First-principles data

Formula; Space group; Case; Theory; Result
Pd2Au2Al; I4/mmm; -; PET-OMAD-S (machine-learned potential); formation energy -0.50 eV/atom
Sc2HfC2; Immm; -; MACE-MPA-0 (machine-learned potential); "arithmetic mean of the Voigt and Reuss shear moduli 77.39 GPa; Hill Young's modulus EH 195.4 GPa; Poisson's ratio from the Hill-averaged bulk and shear moduli 0.263; longitudinal acoustic velocity (polycrystalline average) 6.164 km s⁻¹; polycrystalline transverse sound velocity 3.498 km s⁻¹; ΘD (elastic) 465.8 K"
Sc3Pd2Mg; P4/mmm; on the lattice of Sc3Pd2Zn; GGA-PBEsol; electrical resistivity at 300 K 27.3 micro-ohm cm
LaCu2Pt3; Cmmm; -; HSE; computed VBM–CBM gap 0.00 eV
CaInGaTe2S2; P1; -; r²SCAN; direction-averaged hole mass mh (harmonic mean) 1.507 m_0
TiGe; Cmcm; on the lattice of ZrGe; WC; "N(E) within ~0.2 eV of EF 0.776 states/eV per atom; average electron speed at the Fermi level 2.461 10⁵ m/s"
LaIn2Ge2; P-3m1; -; BEEF-vdW; formation energy -0.33 eV/atom
GaAl3AsSb3; Amm2; at 1 GPa; HSE; computed lowest direct bandgap 0.551 eV